Computed values

We ran r2SCAN+rVV10 on a free-standing ZrO2 slab (parent phase: polar orthorhombic Pca21, orientation: (100), cation layers: 6) (bulk polarization along c, pristine surfaces) (remark: not checked against measurements) and found that its effective coordination number in cation layer 1 (counted from the surface, mean of both faces) is 4.8, its effective coordination number in cation layer 2 (counted from the surface, mean of both faces) is 6.0 and its effective coordination number in cation layer 3 (counted from the surface, mean of both faces) is 6.4.